Y7In (Fm-3m) | r2SCAN | L* 79 | colour parameter a* 2 | CIE b* 8 | CIELAB chroma 9